Within PBEsol, Cu4 Mg1 Pb1 [No. 187] (under 10 GPa) is found to have a mean density of states in a window of roughly ±0.2 eV centred on EF of 0.170 states/eV per atom. Ag1 As1 Se2 [No. 166] was studied in PBE, where its mean density of states in a window of roughly ±0.2 eV centred on EF equals 0.100 states/eV per atom. Within PBE, B8 Cr1 W1 [No. 12] (under biaxial strain of +2.4% in the (001) plane) is found to have a mean density of states in a window of roughly ±0.2 eV centred on EF of 0.130 states/eV per atom, a ΔE vs. the undeformed cell of 17.14 meV atom⁻¹ and a mean biaxial stress (tension positive) of 13.80 GPa. Within WC, Li4NiPdAs4 [C2/m] (+1% biaxial strain in the (001) plane) is found to have a mean density of states in a window of roughly ±0.2 eV centred on EF of 0.200 states/eV per atom.